Computed values

formula & symmetry & system & functional & full width at half maximum of the defect emission at room temperature [eV] & Huang–Rhys parameter S of the defect center \\
\hline
ordered Mg0.75Cd0.25Te & P-43m & P incorporated on the Te sublattice & the study of a defect (r²SCAN+rVV10, along one configuration coordinate) & 0.36 & 13.4 \\
Ba3PtS4Se2Zr & Cc & Na incorporated on the Ba sublattice & the study of a defect (r²SCAN, along one configuration coordinate) & 0.39 & 17.9 \\
CuHfHgNaO4 & P2/c & Ni incorporated on the Cu sublattice & the study of a defect (r²SCAN, along one configuration coordinate) & 0.38 & 6.6 \\
Ca2I2SrTe2 & R-3m & Na incorporated on the Sr sublattice & the study of a defect (r²SCAN+rVV10, along one configuration coordinate) & 0.29 & 12.8 \\
PbSe2Sr & Fd-3m & Na incorporated on the Sr sublattice & the study of a defect (r²SCAN, along one configuration coordinate) & 0.37 & 30.5 \\
Cs3Cu2LiSTe2 & Cmcm & Ni incorporated on the Cu sublattice & the study of a defect (r²SCAN, along one configuration coordinate) & 0.36 & 23.4 \\
C9O17S & Cm & N incorporated on the O sublattice & the study of a defect (r²SCAN+rVV10, along one configuration coordinate) & 0.38 & 3.0 \\
I15Sb4Y & P-1 & Sn incorporated on the Sb sublattice & the study of a defect (r²SCAN+rVV10, along one configuration coordinate) & 0.37 & 32.7 \\